First-principles data

α-cristobalite SiO2(101) with single silanols (one OH per surface Si) at 4.9 per nm², reaction O-H* + FeCp2 → O-Fe(C5H5)* + CpH (first ligand exchange), surface cell area 1.63 nm² / transition-state theory on HSE06-D3(BJ)//r2SCAN+rVV10 (remark: r2SCAN+rVV10 missed its lab check on barriers; a higher saddle may lie on the way; a spin crossing wasn't calculated; a structure isn't fully relaxed; its electronic state is in doubt; the path was followed in a higher electronic state) / common logarithm of the rate constant in s⁻¹ for the adsorbed reactant to cross the barrier at 100 °C: -11.1 / common logarithm of the rate constant in s⁻¹ for the adsorbed reactant to cross the barrier at 200 °C: -5.9 / common logarithm of the rate constant in s⁻¹ for the adsorbed reactant to cross the barrier at 300 °C: -2.5 / common logarithm of the rate constant in s⁻¹ for the adsorbed reactant to cross the barrier at 400 °C: -0.2
β-Si3N4(0001) with 6.0 NH2 and 6.0 NH per nm², etch step (*N)2SiF2 + HCl(g) + NH3(g) → (*N)SiClF2 + *NH + NH3(g) (HCl breaking the Si-N back bond, with NH3 as the proton's relay; once the site has reacted with 1 HF; the site also has a dative bond to *NH2), 1.50 nm² cell / transition-state theory on RPBE//r2SCAN+rVV10 (remark: r2SCAN+rVV10 missed its lab check on barriers; a higher saddle may lie on the way; other bonds change too; the saddle covers only a later part of the step) / log10 of the rate constant in s⁻¹ for passage from the adsorbed state through the TS at 25 °C: -45.7 / log10 of the rate constant in s⁻¹ for passage from the adsorbed state through the TS at 250 °C: -21.3 / log10 of the rate constant in s⁻¹ for passage from the adsorbed state through the TS at 600 °C: -8.4